Pt2NCl in P-4m2, #115, +0.8% biaxial strain in the (001) plane
functional: PET-OMat-S (machine-learned potential)
lowest zone-center optical phonon frequency (negative if imaginary): 100.3 cm^-1

Pb2TiSnO6 in Amm2
functional: DFT (PBEsol)
lowest zone-center optical phonon frequency (negative if imaginary): -52.43 cm^-1
average electronic part of the relative permittivity: 6.573

delta2-MoN, +1% uniaxial strain along [0001]
functional: DFT (PBEsol)
lowest zone-center optical phonon frequency (negative if imaginary): 117.2 cm^-1

WGe2SiO8 in Cmm2, #35
functional: PET-MAD-S 1.6 (machine-learned potential)
lowest zone-center optical phonon frequency (negative if imaginary): 164.0 cm^-1

Ge4S7Se in P3m1, #156
functional: PET-MAD-S 1.6+D3(BJ) (machine-learned potential)
lowest zone-center optical phonon frequency (negative if imaginary): 20.40 cm^-1

rocksalt InSb, +1% uniaxial strain along [111], other dimensions held
functional: DFT (PBEsol)
lowest zone-center optical phonon frequency (negative if imaginary): 107.0 cm^-1

Pt3Hg in Pm-3m, #221, +1.6% biaxial strain in the (111) plane
functional: PET-OMAD-S (machine-learned potential)
lowest zone-center optical phonon frequency (negative if imaginary): 95.11 cm^-1

zircon-type YAsO4 in I41/amd, +1.6% uniaxial strain along [100]
functional: DFT (PBE)
lowest zone-center optical phonon frequency (negative if imaginary): 102.8 cm^-1
average electronic part of the relative permittivity: 3.581
direction-averaged n(0): 1.892

ScAlO3 in R3c, #161, +3% biaxial strain in the (0001) plane, other dimensions held
functional: SevenNet-0 (machine-learned potential)
lowest zone-center optical phonon frequency (negative if imaginary): 206.5 cm^-1

HfMoS4 in P-6m2, #187
functional: rev-vdW-DF2
lowest zone-center optical phonon frequency (negative if imaginary): 23.76 cm^-1

HfZrTaN3 in P-3m1, #164
functional: MACE-MPA-0 (machine-learned potential)
lowest zone-center optical phonon frequency (negative if imaginary): 43.39 cm^-1

Li2GeWO6 in P4/m
functional: PET-MAD-S 1.6 (machine-learned potential)
lowest zone-center optical phonon frequency (negative if imaginary): -205.0 cm^-1

InScN2 in P3m1, #156
functional: DFT (PBEsol)
lowest zone-center optical phonon frequency (negative if imaginary): 78.47 cm^-1

TaSbO5 in Pm, #6
functional: DFT (PBEsol)
lowest zone-center optical phonon frequency (negative if imaginary): 64.16 cm^-1

B1 CsI, +3% biaxial strain in the (001) plane
functional: MACE-MPA-0 (machine-learned potential)
lowest zone-center optical phonon frequency (negative if imaginary): 49.95 cm^-1

Pb4TeSe3 in Pm-3m, #221, -3.6% uniaxial strain along [111]
functional: optB86b-vdW
lowest zone-center optical phonon frequency (negative if imaginary): 12.39 cm^-1

L10 PdZn, -1% uniaxial strain along [100]
functional: PW91
lowest zone-center optical phonon frequency (negative if imaginary): 149.1 cm^-1

SiGe in Amm2, #38
functional: PET-MAD-S 1.6 (machine-learned potential)
lowest zone-center optical phonon frequency (negative if imaginary): 77.48 cm^-1

Pd2GeSi in Pmn2_1, #31
functional: DFT (PBE)
lowest zone-center optical phonon frequency (negative if imaginary): 90.08 cm^-1

CoAl3 in R-3m
functional: DFT (PBE)
lowest zone-center optical phonon frequency (negative if imaginary): 109.8 cm^-1

GeSi2 in P-3m1, +3.6% biaxial strain in the (0001) plane
functional: DFT (PBEsol)
lowest zone-center optical phonon frequency (negative if imaginary): 70.18 cm^-1

HfSnS4 in P2/m
functional: PBE+D3(BJ)
lowest zone-center optical phonon frequency (negative if imaginary): 45.02 cm^-1

PdSi in Pmmn, #59, on the lattice of NiSi
functional: DFT (PBE)
lowest zone-center optical phonon frequency (negative if imaginary): 186.3 cm^-1

CdTe, +1.2% uniaxial strain along [001]
functional: PET-OMat-S+D3(BJ) (machine-learned potential)
lowest zone-center optical phonon frequency (negative if imaginary): 138.9 cm^-1